r2SCAN ΔSCF on r2SCAN+rVV10 geometries predicts that a C atom (in C9H17HfN2O3; bonded to 3 H and N; one of 4 alike) of the adsorbed product of the step O-Hf(C5H5)(NMe2)2* + O3 → O-Hf(NMe2)2(C5H5O3)* (earlier: HfCp(NMe2)3 binds at O-H and loses NMe2 as HNMe2) on α-cristobalite SiO2(101) with 4.9 single silanols per nm² (coverage 0.61 per nm²) (remark: its lab check passed, but had no case like this; the product may have lower forms) has a C 1s binding energy (referenced to the vacuum level of the adsorbate-free surface, calibrated to one measured line) of 291.06 eV.